DFT results

Ti₄Nb₄Si₅Ge₃ (space group Pm, #6)
functional: r2SCAN
cell parameter a: 8.827 angstrom
cell parameter along the b axis: 3.587 angstrom
length of lattice vector c: 8.857 angstrom

K₂SnZrSe₄ (space group P2/m, #10), hafnium incorporated on the zirconium sublattice (Hf_Zr), 1 in 4
functional: r2SCAN
cell parameter a: 7.377 angstrom
cell parameter along the b axis: 4.099 angstrom
length of lattice vector c: 7.826 angstrom
⟨dNN⟩ (dopant site, 6-fold coordination): 2.717 angstrom
per-atom volume change ΔV/V0: -0.202 %

In₃PAs₂ (space group Pm, #6), sulfur incorporated on the phosphorus sublattice (S_P) (site 1 of 2), 1 in 4
functional: r2SCAN
cell parameter a: 7.447 angstrom
cell parameter along the b axis: 4.299 angstrom
length of lattice vector c: 10.48 angstrom
⟨dNN⟩ (dopant site, 4-fold coordination): 2.664 angstrom
per-atom volume change ΔV/V0: 1.480 %

K₂SiP₂ (space group Ibam, #72), aluminum incorporated on the silicon sublattice (Al_Si), 1 in 6
functional: r2SCAN
cell parameter a: 6.913 angstrom
cell parameter along the b axis: 13.00 angstrom
length of lattice vector c: 6.102 angstrom
⟨dNN⟩ (dopant site, 4-fold coordination): 2.384 angstrom
per-atom volume change ΔV/V0: 0.895 %